{"formula": "wurtzite silicon carbide", "case": "neutral C self-interstitial, C-rich environment, 36 atoms per supercell", "xc": "revPBE", "remark": "doubtful: it includes the strain energy of another functional's geometry", "ΔE_f [eV]": 6.88}